First-principles data

We ran DFT-r2SCAN on BaPt2AlSn (space group P21/m) and found that its interband imaginary permittivity ε″ at 3 eV is 8.5 and its interband imaginary permittivity ε″ at 5 eV is 6.5. We ran DFT-r2SCAN on Pr6N3S4Cl (space group Pnma) and found that its electron effective mass for density of states calculations is 1.5 m_e, its effective conduction band density of states (300 K) is 4.6e+19 per cm³, its energy difference between the first and second conduction bands is 0.00 eV, its hole effective mass m_h* is 6.5 m_e, its m_dh* is 8.4 m_e and its valence-band effective DOS at room temperature is 6.1e+20 per cm³. We ran DFT-r2SCAN on Co₂Zr₅ (space group C2/c, no. 15) and found that its number of electrons in occupied 4d states per Zr atom is 3.1, its occupied Zr 4d band center relative to the Fermi level is -1.85 eV, its number of electrons in occupied 3d states per Co atom is 7.9 and its occupied Co 3d band center relative to the Fermi level is -2.14 eV. When Cs₂F₆RbW (space group Fm3̄m, no. 225) is calculated with r²SCAN+U, the valence-band effective DOS at room temperature is 3.6e+21 per cm³ and the separation of the two highest valence bands in the VBM spin channel is 0.00 eV. When Au₂Cl₃Cs₆I (space group C2/m, no. 12) is calculated with r²SCAN+rVV10, the average Bader volume of Cs is 40.4 Å^3, the average Bader volume of Au is 52.0 Å^3, the average Bader volume of I is 59.9 Å^3 and the average Bader volume of Cl is 40.2 Å^3. When Ir₆MnW (space group P4/mmm, no. 123) is calculated with DFT-r2SCAN, the E_form is -0.3 eV atom⁻¹. When O₂₅Ta₉V (space group I4̄, no. 82) is calculated with DFT-r2SCAN, the bulk modulus B is 186 GPa. We ran DFT-r2SCAN on AgAsEu (space group P6₃/mmc, no. 194) and found that its number of electrons in occupied 5d states per Eu atom is 1.5, its number of electrons in occupied 4f states per Eu atom is 6.9, its occupied Eu 4f band center relative to the Fermi level is -0.36 eV, its number of electrons in occupied 4d states per Ag atom is 9.8, its occupied Ag 4d band center relative to the Fermi level is -5.72 eV and its number of electrons in occupied 4s states per As atom is 1.5.